Computed values

ωB97M(2) with measured sublimation enthalpies predicts that the reaction Ru(hfac)2(CO)2(g) + Si2H6(g) → Ru(s) + 2 SiH3OC(CF3)(CHC(CF3)(O))(g) + 2 CO(g) (hfac: hexafluoroacetylacetonate) (remark: the same calculation in ωB97M-V missed its lab check) has a ΔH(298 K) of reaction of 0.71 eV.

ωB97M-V with measured sublimation enthalpies and rev-vdW-DF2's formation energy of the solid predicts that the reaction ScCp2Cl(g) + SiCl4(g) + 5/2 H2(g) → ScSi(s) + 5 C2H2(g) + 5 HCl(g) (remark: this method missed its lab check) has a ΔH(298 K) of reaction of 15.19 eV.

ωB97M(2) with measured sublimation enthalpies and rev-vdW-DF2's formation energy of the solid predicts that the overall reaction MoI4(g) + 4 SiH3N(CH3)2(g) = MoSi2(s) + 4 CH3NCH2(g) + 2 SiI2(g) + 8 H2(g) (remark: the same calculation in ωB97M-V missed its lab check) has a ΔH(298 K) of reaction of 4.55 eV.

ωB97M-V with measured sublimation enthalpies and rev-vdW-DF2's formation energy of the solid gives the reaction NiCp(NO)(g) + SiH4(g) → NiSi(s) + 4/5 CpH(g) + CO(g) + 3/5 H2(g) + NH3(g) (remark: this method missed its lab check) a ΔH(298 K) of reaction of -4.63 eV.

ωB97M-V with measured sublimation enthalpies gives the reaction Ni(CH2CHCH2)Cp(g) + 16 N2O(g) → Ni(s) + 8 CO2(g) + 5 H2(g) + 16 N2(g) (remark: this method missed its lab check) a ΔH(298 K) of reaction of -49.71 eV.

ωB97M-V with measured sublimation enthalpies and rev-vdW-DF2's formation energy of the solid predicts that the reaction Ni(iPr-amd)2(g) + 2 SiH3CH3(g) → NiSi2(s) + 7 C2H2(g) + 4 HCN(g) + 14 H2(g) (iPr-amd: N,N'-diisopropylacetamidinate) (remark: this method missed its lab check) has a ΔH(298 K) of reaction of 24.09 eV.

ωB97M(2) with measured sublimation enthalpies and rev-vdW-DF2's formation energy of the solid gives the reaction 2 Ni(acac)2(g) + 7/2 [AlCl3]2(g) + 13/2 H2(g) → Ni2Al3(s) + 4 Al(acac)Cl2(g) + 13 HCl(g) (acac: acetylacetonate) (remark: the same calculation in ωB97M-V missed its lab check) a ΔH(298 K) of reaction of 5.57 eV.

ωB97M-V with measured sublimation enthalpies gives the reaction MoO2(acac)2(g) + 6 SiH4(g) → Mo(s) + 2 CH2CCHCCH(g) + 6 SiO(g) + 15 H2(g) (acac: acetylacetonate) (remark: this method missed its lab check) a ΔH(298 K) of reaction of 13.97 eV.